a TiIr3 (111) [Pm-3m]/Sm (0001) [P6_3/mmc] stack was studied in r2SCAN+rVV10, where its work of separation equals 3.98 J m⁻², its d_min (film–substrate) equals 2.67 Å and its contact potential difference equals 1.65 eV.